According to MACE-MPA-0 (machine-learned potential), ScYOSe2 (P4/nmm) has a single-crystal elastic constant C44 of 23.47 GPa, a Poisson's ratio (Hill) of 0.288, a speed of sound (longitudinal, polycrystalline) of 4.951 km/s, a vt (polycrystal) of 2.703 km/s and a θD from the mean sound velocity of 326.1 K.
According to PET-MAD-S 1.6 (machine-learned potential), YPd2Al (R-3m) has a single-crystal elastic constant C44 of 37.16 GPa, a Poisson's ratio (Hill) of 0.326, a speed of sound (longitudinal, polycrystalline) of 4.513 km/s, a vt (polycrystal) of 2.293 km/s and a θD from the mean sound velocity of 287.8 K.